DFT results

ZrVFe4 (F-43m)
functional: r²SCAN
optical reflectivity R at 450 nm: 53 %
optical reflectivity R at 550 nm: 64 %
optical reflectivity R at 633 nm: 61 %
optical reflectivity R at 650 nm: 61 %

Ir2MoAl (P4/mmm)
functional: r²SCAN
optical reflectivity R at 450 nm: 56 %
optical reflectivity R at 550 nm: 63 %
optical reflectivity R at 633 nm: 60 %
optical reflectivity R at 650 nm: 58 %

MgAg2In2 (Pmmn)
functional: r²SCAN
optical reflectivity R at 450 nm: 73 %
optical reflectivity R at 550 nm: 67 %
optical reflectivity R at 633 nm: 65 %
optical reflectivity R at 650 nm: 65 %

Ta3Zn4 (I4/mmm)
functional: r²SCAN
optical reflectivity R at 450 nm: 49 %
optical reflectivity R at 550 nm: 50 %
optical reflectivity R at 633 nm: 50 %
optical reflectivity R at 650 nm: 50 %

Y4CNS2 (P-3m1)
functional: r²SCAN
optical reflectivity R at 450 nm: 29 %
optical reflectivity R at 550 nm: 28 %
optical reflectivity R at 633 nm: 26 %
optical reflectivity R at 650 nm: 26 %

Ba3Ag9Au2 (Immm)
functional: r²SCAN
optical reflectivity R at 450 nm: 56 %
optical reflectivity R at 550 nm: 61 %
optical reflectivity R at 633 nm: 61 %
optical reflectivity R at 650 nm: 61 %

Ra4TeI5 (Immm)
functional: r2SCAN+rVV10
optical reflectivity R at 450 nm: 11 %
optical reflectivity R at 550 nm: 8 %
optical reflectivity R at 633 nm: 6 %
optical reflectivity R at 650 nm: 6 %

Ba2Rh2In (Immm)
functional: r²SCAN
optical reflectivity R at 450 nm: 52 %
optical reflectivity R at 550 nm: 48 %
optical reflectivity R at 633 nm: 49 %
optical reflectivity R at 650 nm: 49 %

MnPd7 (Fm-3m)
functional: r²SCAN
optical reflectivity R at 450 nm: 59 %
optical reflectivity R at 550 nm: 63 %
optical reflectivity R at 633 nm: 70 %
optical reflectivity R at 650 nm: 71 %

Ti2V3Ru (P63/mmc)
functional: r²SCAN
optical reflectivity R at 450 nm: 55 %
optical reflectivity R at 550 nm: 57 %
optical reflectivity R at 633 nm: 61 %
optical reflectivity R at 650 nm: 63 %

Zr6Ni2N (C2/m)
functional: r²SCAN
optical reflectivity R at 450 nm: 49 %
optical reflectivity R at 550 nm: 54 %
optical reflectivity R at 633 nm: 55 %
optical reflectivity R at 650 nm: 56 %

Y3N2S (P63/mmc)
functional: r²SCAN
optical reflectivity R at 450 nm: 12 %
optical reflectivity R at 550 nm: 18 %
optical reflectivity R at 633 nm: 33 %
optical reflectivity R at 650 nm: 36 %